Computed values

Compound  System  Functional  Remark  Stable charge state at the VBM of GaN [e]  Equilibrium charge state with E<sub>F</sub> at the conduction band edge of GaN [e]
Ga DB (3 N back-bonds) with Ge on the Ga site, SiO<sub>2</sub> on polar GaN, near-interface  interface 1 (SiO<sub>2</sub> on Ga-polar GaN(0001)), 0.6 Å into the GaN  r²SCAN  one site in one model; shallow levels aren't counted; the defect moves or rebonds away from this site  2  0.00